Calculated properties

formula; system; theory; remark; electron affinity [eV]
GeSb2Se4; 2D slab, +2% in-plane uniaxial strain perpendicular to the shortest lattice vector, other dimensions fixed; r2SCAN meta-GGA; doubtful; 4.9
ordered GeS0.5Se0.5; 2D slab; GGA-PBE; -; 3.3
BiSb3Te6; 2D slab; HSE06@PBE; -; 4.0
VReS4; sheet, +1% biaxial strain in its plane; r2SCAN meta-GGA; -; 4.8
SnPtSe4; sheet, +1.2% biaxial strain in its plane; rev-vdW-DF2; -; 4.8
PtTe2; 2D slab; WC; -; 4.1
InSe; 2D slab; GGA-PBE; -; 4.6
KI; 2D slab; GGA-PBE; -; 1.6